F-doped amorphous In-Ga-O (one F_O, In:Ga = 1:1), oxygen position formerly bound to gallium (2.02 Å) and indium (2.09, 2.17, 2.33 Å), electron chemical potential at the CBM, atomic references ½F2 and ½O2 by HSE06 hybrid DFT (remark: a learned potential made the glass; not checked against measurements; one site in one model; the ion has left its site, so it's more like an interstitial near a neutral vacancy) => E_form, charge state -1 0.01 eV
tetragonal ZrO2:Gd,Ta (P42/nmc, 12.5% Gd and 12.5% Ta relative to all cations), zero pressure, one Zr24Gd4Ta4O64 SQS by r2SCAN+rVV10 => cell volume divided by the number of cation sites 34.22 Å³